Crystal & Space group & Case & Functional & Bader charge on Os at the site closest to the fault plane [e] & d_min(Os–X) at the site nearest the fault plane, X = any neighboring atom [Å] & Osmium Bader net charge away from the fault (bulk-like site) [e] & Os nearest-neighbour distance far from the fault plane [Å] & Relaxation volume at a bulk-like site far from the fault plane [Å^3] \\
\hline
Cu & Fm-3m & Os_Cu at the ESF on the (111) plane & r2SCAN & -0.41 & 2.552 & -0.42 & 2.555 & 3.6 \\